MgO/ZnO superlattice (rock salt, (110) orientation), 1 and 1 cation planes in turn, stress-free by LDA (remark: not checked against measurements) → ΔE vs. 0.5 rocksalt MgO + 0.5 wurtzite ZnO 91.3 meV per formula unit